DFT results

Pt₂Si₂Yb (I4/mmm, tetragonal) was studied in r2SCAN (remark: elastically unstable), where its C11 equals 188 GPa, its C12 equals 66.6 GPa, its C13 equals 128 GPa, its C33 equals 244 GPa, its C44 equals 65.8 GPa and its C66 equals -28.1 GPa.
Within r2SCAN, CuLaMnSe₃ (P2₁/m, monoclinic) is found to have a C44 of 28.7 GPa, a C55 of 28.8 GPa, a C66 of 33.5 GPa, a C15 of -9.9 GPa, a C25 of -3.6 GPa and a C35 of -6.8 GPa.
Bi₂InPd₈ (Immm, orthorhombic) was studied in r2SCAN, where its C11 equals 160 GPa, its C12 equals 120 GPa, its C13 equals 122 GPa, its C22 equals 179 GPa, its C23 equals 119 GPa and its C33 equals 169 GPa.
Within r2SCAN, Ga₃Mg₃Pt (C2/m, monoclinic) is found to have a C11 of 147 GPa, a C12 of 54.7 GPa, a C13 of 42.7 GPa, a C22 of 55.8 GPa, a C23 of 62.5 GPa and a C33 of 129 GPa.
In₄PdY₅ (P4/mmm, tetragonal) was studied in r2SCAN, where its C11 equals 89.5 GPa, its C12 equals 50.9 GPa, its C13 equals 58.5 GPa, its C33 equals 85.3 GPa, its C44 equals 43.9 GPa and its C66 equals 40.9 GPa.
Within r2SCAN, Ga₄PdPt₂Sr (R-3m, rhombohedral) is found to have a C11 of 172 GPa, a C12 of 83.3 GPa, a C13 of 45.9 GPa, a C33 of 108 GPa, a C44 of 35.6 GPa and a C14 of -24.2 GPa.
Within r2SCAN, La₂Mg₄NiPt (Amm2, orthorhombic) is found to have a C11 of 79.3 GPa, a C12 of 57.0 GPa, a C13 of 31.5 GPa, a C22 of 75.0 GPa, a C23 of 47.1 GPa and a C33 of 105 GPa.
Within r2SCAN, Nb₁₀Si₇ (P-31m, trigonal) is found to have a C11 of 376 GPa, a C12 of 120 GPa, a C13 of 106 GPa, a C33 of 363 GPa, a C44 of 96.7 GPa and a C15 of 14.6 GPa.